Calculated properties

1. substitutionally Cl-doped w-CdS (P6_3mc), Cl on 6.25% of the S sites, 1.2×10²¹ cm⁻³, periodic dopant array, charge state q = 0, cell fixed to the undoped r2SCAN+rVV10 lattice, no SOC: r2SCAN (remark: the same calculation in HSE06 missed its lab check) Fermi energy measured from the top of the valence band 2.858 eV, shift of the absorption edge to higher energy 1.428 eV, optical (conductivity) effective mass of electrons 0.515 m_e, Drude plasma frequency 1.83 eV
2. O vacancy with added Se near the amorphous Al2O3/amorphous InGaZnO4 interface, 0.2 Å from interface 1 on the amorphous InGaZnO4 side: HSE06 (remark: one site in one model; a lower structure may be missing; its depth differs with its charge; not checked against measurements) energy released on binding a free Se atom, with the defect in charge state +2 both before and after 1.31 eV
3. MoOF4* → MoOF3* + F* on Mo(110) precovered with 10.7 O/nm², slab cell with a surface area of 1.12 nm²: harmonic transition-state theory on optB88-vdW//rev-vdW-DF2 (remark: the same calculation in rev-vdW-DF2 missed its lab check on clean surfaces' barriers; the layer has a lower arrangement that the search missed; the layer rearranges into a higher form than its reference, and a lower one may exist) log10 γ (reaction probability per gas-phase collision with the surface, no blocking by the layer, 300 °C) 0.0
4. the aqueous cleavage of the Si-H bond of Si(SiH3)2F-H (a cluster model of silicon) by water (helped by H3PO4), 3 further explicit waters, etchant at 1 mol/L, associative path: LC-ωPBE-D3(BJ)/SMD//B3LYP-D4 (remark: this method missed its lab check) Gibbs free energy barrier at 25 °C (largest rise from the reactants or any preceding minimum) 86.6 kJ/mol, per-bond log10 TST rate (rate in s⁻¹) for 1 M etchant at T = 25 °C -2.4
5. α-aluminium oxide, N_O, μ_tot(q = +3) = 0 μB, μ_tot(q = +2) = 1 μB: DD-r2SCAN (remark: it has rearranged away from the named sites; a lower electronic state was found; such values missed their lab check) vertical emission energy for recombination of a conduction band electron with the defect in charge state +3 2.71 eV, vertical optical transition energy for hole ionization at q = +3 7.44 eV
6. diamond cubic elemental silicon, Sn_Si-Cu_i complex, charge 0, spin 1/2, about C2v symmetry, nucleus: Si with 4 Si at 2.34 to 2.36 Å, 4.77 Å from the atom with the most spin, mean of 2 alike: DD-PBE0 on HSE06 geometries (remark: probably depends on the cell's size; the isotropic part lacks core polarization) Fermi-contact hyperfine coupling a for silicon-29 -50.5 MHz, silicon-29 dipolar hyperfine coupling constant (A∥ − A_iso)/2 -1.57 MHz
7. polar orthorhombic Pca21 phase of ZrO2 in which aluminum replaces 6.25% of the cations, filling consecutive cation planes normal to c one at a time, and 1.56% of the oxygen atoms are removed for charge balance, variable-cell relaxation to zero stress, Zr30Al2O63 supercell: LDA orientationally averaged static dielectric constant, clamped cell 24.7, static dielectric tensor component ε11 at fixed strain, with 1 along the long axis a 20.8, static dielectric constant along b at fixed strain 26.3, low-frequency dielectric constant along [001], the polar axis, at constant strain 26.9
8. GaSb (F-43m) with S on 6.25% of the Sb sites (1.1×10²¹ cm⁻³), periodic array of neutral dopants, at the undoped r2SCAN+rVV10 lattice, no spin-orbit coupling: HSE06 on r2SCAN geometries (remark: this method missed its lab check) calculated electron-induced band gap change in the pristine host (jellium model, equal carrier density) -0.010 eV
9. bare In0.5Ga0.5As (110) substrate, surface Ga atom (bonded to 3 As, and to P of the adsorbate; 0.6 Å below the adsorbate-free surface's top heavy atom) beside intact adsorbed PH3, 0.69 nm⁻² coverage: r2SCAN ΔSCF on r2SCAN+rVV10 geometries (remark: its lab check passed, but had no case like this; the alloy is an ordered stand-in) ΔBE(Ga 2p3/2) vs. the substrate peak 0.07 eV, initial-state contribution to the Ga 2p3/2 core-level shift relative to the substrate peak -0.10 eV, final-state (screening) contribution to the Ga 2p3/2 binding energy shift from the substrate line 0.17 eV
10. gaseous TaCl4(NC4H8), name: tetrachloro(pyrrolidino)tantalum: G0W0@ωB97X-D3(BJ)//ωB97X-D3(BJ) (remark: not checked against measurements) ionization energy of occupied level 7, counted from the highest, degenerate levels grouped 12.7 eV, ionization energy of occupied level 8, counted from the highest, degenerate levels grouped 13.0 eV, ionization energy of occupied level 9, counted from the highest, degenerate levels grouped 13.0 eV, ionization energy of occupied level 10, counted from the highest, degenerate levels grouped 13.3 eV, ionization energy of occupied level 11, counted from the highest, degenerate levels grouped 13.3 eV, ionization energy of occupied level 12, counted from the highest, degenerate levels grouped 13.3 eV
11. •Si≡Si3 defect near the HfSiO4/Si(001) interface, 0.5 Å into the Si from interface 2, the lower (001) face of Si against HfSiO4, total charge 0, reaction: Si-H + HF → Si-F + H2: HISS (remark: one path at one site in one model; not checked against measurements) EIS − [E(neutral passivated site) + E(HF, gas)] -0.19 eV, TS energy vs. isolated neutral passivated site + HF(g) 1.45 eV, final-state energy minus the summed energies of the separate neutral passivated site and gas-phase HF molecule -0.64 eV, reaction energy for infinitely separated reactants and products -0.82 eV
12. tungsten interstitial in amorphous Si4O5N2, net charge +2, Fermi energy at midgap, cell average over ground-state sites: HSE06 on r2SCAN geometries (remark: not checked against measurements; a learned potential made the glass) solution energy relative to an isolated W atom -1.94 eV